First-principles data

* the aqueous oxidation of the Si-H bond of SiF3-H by ClO⁻, 3 further explicit waters, etchant at 1 mol/L, multistep oxidation: PBE0-D3(BJ)/SMD//B3LYP-D4 (remark: this method missed its lab check) Gibbs energy of the first intermediate relative to the separated reactants (adduct, 25 °C) -21.1 kJ/mol, Gibbs energy of the second transition state relative to the separated reactants (Si-O forms, 25 °C) -5.6 kJ/mol, Gibbs energy of the second intermediate relative to the separated reactants (adduct, 25 °C) -5.4 kJ/mol, Gibbs energy of the third transition state relative to the separated reactants (H-O forms, Si-H breaks and O-Cl breaks, 25 °C) 26.1 kJ/mol, Gibbs energy of the product complex relative to the separated reactants (25 °C) -412.1 kJ/mol
* aqueous Sn-O scission with HF2⁻ as the etching species (Sn(OH)3-OSn(OH)3 cluster for SnO2), without additional explicit water molecules, etchant 1 mol L⁻¹, route in which the metal binds the incoming group first: PBE0-D3(BJ)/SMD//B3LYP-D4 (remark: this method missed its lab check; includes the metal's uptake of water; the metal may hold too few waters; with so few waters the separated reactants lie too high, so the etchant seems too reactive; forms with a further bridge, which can be much lower, were left out) Gibbs energy of the first intermediate relative to the separated reactants (with the bond whole and a new group other than water on the metal, 25 °C) -52.8 kJ/mol, Gibbs energy of the second transition state relative to the separated reactants (Sn-F forms, 25 °C) -16.7 kJ/mol, Gibbs energy of the second intermediate relative to the separated reactants (with the bond whole and a new group other than water on the metal, 25 °C) -78.1 kJ/mol, Gibbs energy of the third transition state relative to the separated reactants (H transfer, 25 °C) -33.5 kJ/mol